{"formula": "In2Na", "sg": "I4/mmm, no. 139", "xc": "MACE-MPA-0 (machine-learned potential)", "elastic constant C44 [GPa]": 10.90, "Poisson's ratio (Hill average)": 0.326, "longitudinal speed of sound in a polycrystal [km/s]": 2.598, "transverse speed of sound in a polycrystal [km/s]": 1.321, "elastic Debye temperature [K]": 147.0}
{"formula": "Ni4AgCo5", "sg": "P3m1, no. 156", "xc": "EAM (force field)", "elastic constant C44 [GPa]": 46.86, "Poisson's ratio (Hill average)": 0.336, "longitudinal speed of sound in a polycrystal [km/s]": 5.061, "transverse speed of sound in a polycrystal [km/s]": 2.514, "elastic Debye temperature [K]": 369.6}
{"formula": "WTaAl10", "sg": "P312", "xc": "EAM (force field)", "elastic constant C44 [GPa]": 13.80}
{"formula": "SnSi3", "sg": "P-4m2, no. 115", "case": "in the GeSi3 lattice", "xc": "PET-OMAD-S (machine-learned potential)", "elastic constant C44 [GPa]": 26.03}